DFT results

| Compound | Space group | Method | Result | lab value |
|---|---|---|---|---|
| rhombohedral GaInO$_3$ | R3c | DFT (PBE) | crystal density 6.753 g/cc; mean nearest-neighbour distance 1.997 angstrom; unit-cell parameter a 5.318 angstrom; lattice parameter c 14.01 angstrom; average distance from In to its 6 nearest neighbors 2.200 angstrom | - |
| hexagonal YPt$_5$ | P6/mmm | DFT (PBEsol) | crystal density 16.61 g/cc; mean nearest-neighbour distance 2.721 angstrom; unit-cell parameter a 5.276 angstrom; lattice parameter c 4.415 angstrom; average distance from Pt to its 6 nearest neighbors 2.664 angstrom | - |
| trigonal Sn$_4$SeS$_7$ | P3m1 | r2SCAN+D3(BJ) | crystal density 4.592 g/cc; mean nearest-neighbour distance 2.581 angstrom; unit-cell parameter a 7.359 angstrom; lattice parameter c 6.002 angstrom; average distance from S to its 3 nearest neighbors 2.574 angstrom; average distance from Se to its 3 nearest neighbors 2.676 angstrom | - |
| orthorhombic PdPt$_5$Ge$_3$ | Amm2 | DFT-LDA | crystal density 16.13 g/cc; mean nearest-neighbour distance 2.479 angstrom; unit-cell parameter a 3.428 angstrom; cell length b 11.70 angstrom; lattice parameter c 6.672 angstrom; average distance from Pd to its 4 nearest neighbors 2.479 angstrom | - |
| monoclinic zirconium silicate | C2 | DFT (PBE) | crystal density 2.138 g/cc; mean nearest-neighbour distance 1.716 angstrom; unit-cell parameter a 5.877 angstrom; cell length b 10.18 angstrom; lattice parameter c 9.518 angstrom; conventional unit cell angle β 90.00 deg | ZrSiO4 (α, I41/amd): density 4.7 g/cm³ |
| orthorhombic Li$_3$Sc | Immm | DFT (PBEsol) | crystal density 1.351 g/cc; mean nearest-neighbour distance 2.838 angstrom; unit-cell parameter a 3.141 angstrom; cell length b 5.174 angstrom; lattice parameter c 9.948 angstrom; average distance from Sc to its 12 nearest neighbors 3.145 angstrom | - |
| Mg2SnSiN4 | Pc | DFT (PBEsol) | crystal density 4.266 g/cc; mean nearest-neighbour distance 1.905 angstrom; unit-cell parameter a 5.242 angstrom; cell length b 6.735 angstrom; lattice parameter c 5.544 angstrom; conventional unit cell angle β 90.00 deg | - |
| monoclinic ZrTiSn$_3$Se$_{10}$ | Cm | r2SCAN+D3(BJ) | crystal density 5.583 g/cc; mean nearest-neighbour distance 2.655 angstrom; unit-cell parameter a 14.10 angstrom; cell length b 3.763 angstrom; lattice parameter c 14.44 angstrom; conventional unit cell angle β 94.03 deg | - |
| hexagonal Zr$_3$Au$_4$Pb$_2$ | P$\bar{6}$2m | DFT (PBEsol) | crystal density 13.63 g/cc; mean nearest-neighbour distance 2.834 angstrom; unit-cell parameter a 7.997 angstrom; lattice parameter c 3.246 angstrom; average distance from Au to its 6 nearest neighbors 2.898 angstrom | - |
| triclinic SnSi$_2$GeO$_8$ | P$\bar{1}$ | DFT (r2SCAN) | crystal density 5.669 g/cc; mean nearest-neighbour distance 1.806 angstrom; unit-cell parameter a 4.414 angstrom; cell length b 5.197 angstrom; lattice parameter c 5.199 angstrom; average distance from Ge to its 6 nearest neighbors 1.900 angstrom | - |
| PNbO4 | Pna21 | DFT (PBEsol) | crystal density 3.999 g/cc; mean nearest-neighbour distance 1.737 angstrom; unit-cell parameter a 5.396 angstrom; cell length b 4.932 angstrom; lattice parameter c 11.72 angstrom; average distance from P to its 3 nearest neighbors 1.718 angstrom | - |
| Bi2Sb6SeSTe10 | Pm | PBE+D3(BJ) | crystal density 6.845 g/cc; mean nearest-neighbour distance 3.003 angstrom; unit-cell parameter a 7.356 angstrom; cell length b 4.247 angstrom; lattice parameter c 19.84 angstrom; conventional unit cell angle β 97.09 deg | - |
| cubic Cu$_3$Ni | Pm$\bar{3}$m | DFT (PBEsol) | crystal density 9.389 g/cc; mean nearest-neighbour distance 2.498 angstrom; unit-cell parameter a 3.533 angstrom; average distance from Ni to its 12 nearest neighbors 2.498 angstrom; average distance from Cu to its 12 nearest neighbors 2.498 angstrom | - |
| orthorhombic Cu$_3$RhCo$_2$Al$_6$ | Cmmm | DFT (PBEsol) | crystal density 6.380 g/cc; mean nearest-neighbour distance 2.510 angstrom; unit-cell parameter a 5.825 angstrom; cell length b 17.58 angstrom; lattice parameter c 2.915 angstrom; average distance from Cu to its 8 nearest neighbors 2.529 angstrom | - |
| Y3ScCu4 | Im-3m | DFT (PBEsol) | crystal density 6.116 g/cc; mean nearest-neighbour distance 2.922 angstrom; unit-cell parameter a 6.748 angstrom; average distance from Y to its 8 nearest neighbors 2.922 angstrom; average distance from Sc to its 8 nearest neighbors 2.922 angstrom | - |
| AlIn3Ga2As6 | P1 | DFT (r2SCAN) | crystal density 5.215 g/cc; mean nearest-neighbour distance 2.499 angstrom; unit-cell parameter a 7.208 angstrom; cell length b 7.210 angstrom; lattice parameter c 7.211 angstrom; average distance from In to its 4 nearest neighbors 2.629 angstrom | - |